Simulation summary

compound, symmetry, functional, result
Be12Cu8Sc4Zn3Zr2, "C2/m, #12", r²SCAN, density ρ 5.42 g/cm3; signed distance to the hull of all other phases (positive above) 25 meV/atom; cohesive energy of the solid 4.00 eV atom⁻¹; density of states at the Fermi energy 0.35 per eV per atom
(NH4)3CsSn4Cl12, I23, r²SCAN+rVV10, volume 20.7 Å³/atom
Sc2AgGa, Fm-3m, r²SCAN, net magnetic moment μ 0.00 μ_B/atom
Ru2Tm5(11-1) surface, "C2/c, #15", r²SCAN, surface energy γ 1.27 J m-2